DFT results

compound & space group & system & theory & remark & result \\
\hline
Cu$_{3}$V$_{2}$O$_{8}$ & - & (001) thin film, about 12 Å thick, with S for the outermost O & GGA-PBEsol & - & DOS within ~0.2 eV of E$_{F}$ 0.370 states/eV per atom; spin polarisation near the Fermi level -64.01 %; maximum local spin moment 0.434 Bohr magnetons \\
YAgCu & I4mm & (110) surface, 12.5 Å film & GGA-PBEsol & - & DOS within ~0.2 eV of E$_{F}$ 0.579 states/eV per atom \\
Ta$_{2}$NbP$_{3}$ & - & (10$\bar{1}$0) thin film, about 10 Å thick ({11-20} on the underlying hexagonal axes), with Mo for the outermost Ta & mBEEF & - & DOS within ~0.2 eV of E$_{F}$ 0.611 states/eV per atom \\
EuPdGe3 & I4mm & (100) surface, 4.4 Å film & r²SCAN & - & DOS within ~0.2 eV of E$_{F}$ 0.812 states/eV per atom; spin polarisation near the Fermi level 36.34 %; maximum local spin moment 6.899 Bohr magnetons \\
La2Co2Ge2N & C2/m & - & vdW-DF3-opt2 & - & DOS within ~0.2 eV of E$_{F}$ 0.875 states/eV per atom \\
SrZrPd$_{2}$(110) & #123 & 4.8 Å film & LDA & doubtful & DOS within ~0.2 eV of E$_{F}$ 0.629 states/eV per atom \\
fcc Ag & - & - & r²SCAN & - & DOS within ~0.2 eV of E$_{F}$ 0.257 states/eV per atom; mean Fermi speed 14.73 10⁵ m/s \\
Ir2Pd3 & R-3m & (10-11) surface, 4.7 Å film & r²SCAN & - & DOS within ~0.2 eV of E$_{F}$ 1.243 states/eV per atom \\
Au8AgZn6 & - & (0001) film, about 11 Å thick (on the ordered crystal's own axes) & WC & - & DOS within ~0.2 eV of E$_{F}$ 0.287 states/eV per atom \\
Hf$_{2}$VS$_{6}$ & #148 & 2D sheet, 1 layer & r2SCAN+D3(BJ) & - & DOS within ~0.2 eV of E$_{F}$ 0.333 states/eV per atom; spin polarisation near the Fermi level 97.14 %; maximum local spin moment 1.181 Bohr magnetons \\
GeTiSe3 & R-3 & sheet, 1 layer & LDA & - & DOS within ~0.2 eV of E$_{F}$ 0.644 states/eV per atom; spin polarisation near the Fermi level 13.04 %; maximum local spin moment 0.090 Bohr magnetons \\
SrRuZnP & #129 & - & HSEsol+SOC & - & DOS within ~0.2 eV of E$_{F}$ 0.335 states/eV per atom \\
BaGa2Ge2 & Cmcm & (100) surface, 8.8 Å film & r²SCAN & - & DOS within ~0.2 eV of E$_{F}$ 0.270 states/eV per atom \\
ZrNi4P2 & P42/mnm & (001) surface, 7.1 Å film & LDA & - & DOS within ~0.2 eV of E$_{F}$ 0.773 states/eV per atom \\
IrAu$_{2}$Zn$_{5}$(100) & #139 & 10.0 Å film & HSE & - & DOS within ~0.2 eV of E$_{F}$ 0.205 states/eV per atom \\
AgCu$_{7}$ & #123 & - & HSE & - & DOS within ~0.2 eV of E$_{F}$ 0.229 states/eV per atom \\
Cu2I3 & Cc & (010) surface, 12.3 Å film & HSE & - & DOS within ~0.2 eV of E$_{F}$ 0.693 states/eV per atom \\
Ta$_{2}$Co$_{3}$Sn & - & (10$\bar{1}$0) thin film, about 13 Å thick (on the ordered crystal's own axes), with Ni for the outermost Co & GGA-PBEsol & - & DOS within ~0.2 eV of E$_{F}$ 1.243 states/eV per atom \\
Hf2ZrO & Pnna & (100) surface, 8.3 Å film & r²SCAN & - & DOS within ~0.2 eV of E$_{F}$ 0.892 states/eV per atom \\
Ru$_{4}$Ir$_{4}$Ni(100) & #139 & 8.0 Å film & HSE & - & DOS within ~0.2 eV of E$_{F}$ 0.831 states/eV per atom \\
WCr$_{2}$ & - & (001) thin film, about 13 Å thick, with Mn for the outermost Cr & MS1 & - & DOS within ~0.2 eV of E$_{F}$ 0.666 states/eV per atom \\
Pt$_{4}$B & #166 & - & r2SCAN+SOC & - & DOS within ~0.2 eV of E$_{F}$ 0.602 states/eV per atom \\
HfCu$_{2}$(10$\bar{1}$1) & #191 & 6.7 Å film & GGA-PBEsol & - & DOS within ~0.2 eV of E$_{F}$ 0.761 states/eV per atom \\
Y$_{5}$NiAu$_{4}$(110) & #123 & 5.0 Å film & HISS & - & DOS within ~0.2 eV of E$_{F}$ 0.762 states/eV per atom \\
YCoGe$_{2}$ & #63 & - & r²SCAN & - & DOS within ~0.2 eV of E$_{F}$ 0.436 states/eV per atom \\
Sc$_{5}$SeS$_{5}$(100) & #12 & 10.9 Å film & r²SCAN & - & DOS within ~0.2 eV of E$_{F}$ 0.379 states/eV per atom \\
FeCoNi$_{3}$(001) & #63 & 3.5 Å film & HSE & doubtful: the cells may be in different spin or electronic states, so their differences needn't come from the stated change & DOS within ~0.2 eV of E$_{F}$ 0.184 states/eV per atom; spin polarisation near the Fermi level 10.88 %; maximum local spin moment 3.365 Bohr magnetons \\
YZnSn$_{2}$ & #129 & - & rVV10 & - & DOS within ~0.2 eV of E$_{F}$ 0.416 states/eV per atom \\
Sc$_{2}$SiSe & #63 & - & MS0 & - & DOS within ~0.2 eV of E$_{F}$ 0.441 states/eV per atom \\
TiTa$_{5}$(100) & #11 & 10.7 Å film & N12 & - & DOS within ~0.2 eV of E$_{F}$ 1.543 states/eV per atom \\
PdGeBi & #12 & - & LDA & - & DOS within ~0.2 eV of E$_{F}$ 0.364 states/eV per atom \\
LaSnO & - & (100) thin film, about 10 Å thick (on the ordered crystal's own axes), with Lu for the outermost La & HSE & - & DOS within ~0.2 eV of E$_{F}$ 0.189 states/eV per atom \\